compound	space group	functional	remark	bulk-to-shear modulus ratio	longitudinal wave speed cL [km/s]	shear sound velocity [km/s]	mean sound speed [km/s]	θ_Debye [K]	κ_min [W/(m K)]
Cu2Nb8O21	C2/m	r²SCAN	-	2.59	7.62	3.85	4.31	577	1.7
Sr4Y2Cu4Fe2O15	Fmmm	r2SCAN+U	-	2.08	6.33	3.43	3.83	496	1.4
FeGeP6	C2/m	r²SCAN	metallic, and in good metals electrons carry most of the heat	1.29	7.64	4.72	5.20	614	1.5
TiTaMn2	P4/mmm	r²SCAN	metallic, and in good metals electrons carry most of the heat	2.41	5.51	2.85	3.19	398	1.1
PtCuAgAu	P4mm	r²SCAN	metallic, and in good metals electrons carry most of the heat	3.61	3.82	1.72	1.94	232	0.65
LaBS3	P21/m	r²SCAN	-	2.76	4.26	2.10	2.36	251	0.60
Cu2CdGeSe2S2	Fmm2	r²SCAN	-	2.60	4.52	2.28	2.55	274	0.66
Au2Al	Pnma	r²SCAN	metallic, and in good metals electrons carry most of the heat	3.71	3.62	1.61	1.82	213	0.59
SrAl3	P63/mmc	r²SCAN	metallic, and in good metals electrons carry most of the heat	1.56	5.73	3.37	3.73	397	0.88
MnPt8	Immm	r²SCAN	metallic, and in good metals electrons carry most of the heat	3.20	4.26	2.00	2.25	271	0.75
Ca2AgGa3	Cm	r²SCAN	metallic, and in good metals electrons carry most of the heat	1.62	4.51	2.62	2.91	312	0.70
BaRh5P2	Immm	r²SCAN	metallic, and in good metals electrons carry most of the heat	2.34	5.04	2.63	2.94	345	0.89
HfTiAgAu	P4mm	r²SCAN	metallic, and in good metals electrons carry most of the heat	2.23	4.18	2.22	2.48	280	0.69
AgAlGeO4	I-4	r²SCAN	-	2.98	5.02	2.42	2.72	333	0.93
YScPd4Al2	P-6m2	r²SCAN	metallic, and in good metals electrons carry most of the heat	3.11	4.92	2.33	2.63	299	0.78
Ti2AuN	R-3m	r²SCAN	metallic, and in good metals electrons carry most of the heat	1.90	5.83	3.24	3.61	453	1.2